crystal	case	functional	remark	ΔE_a,app (covered − clean), with gas-phase reference states [eV]
Ru(C6H6)* → Ru* + C6H6* (RuAl(100), Al-terminated, precovered with 9.3 Al nm⁻²)	slab cell with a surface area of 1.07 nm²	rev-vdW-DF2	this method missed its lab check on clean surfaces' barriers; only an estimate, as no saddle converged; it binds differently on the clean surface; the clean surface's value is doubtful	-1.80
dissociation step SiH3CH3(a) → CH3(a) + SiH3(a) on the Si-terminated NiSi2(111) slab with extra Si preadsorbed at an areal density of 15.6 nm⁻²	slab cell with a surface area of 1.15 nm²	RPBE//rev-vdW-DF2	it binds differently on the clean surface	0.24